Calculated properties

[RPBE//r2SCAN+rVV10] (101) face of α-cristobalite (SiO2) bearing 4.9 single silanols (≡Si–OH) per square nanometre, reaction Ge-O-H* + AlMe3 → Ge-O-AlMe2* + CH4 (next cycle's ligand exchange; following O-H* + GeCl4 → O-GeCl3* + HCl and then O-GeCl3* + H2O → O-GeCl2(OH)* + HCl and then O-GeCl2(OH)* + H2O → O-GeCl(OH)2* + HCl and then O-GeCl(OH)2* + H2O → O-Ge(OH)3* + HCl; the grafted Ge is bonded to one O of the surface), 1.63 nm² supercell (remark: r2SCAN+rVV10 missed its lab check on barriers): E_act (adsorbed reactants → TS) = 0.53 eV, TS energy relative to isolated reactants = 0.21 eV, reverse barrier from the adsorbed products = 1.54 eV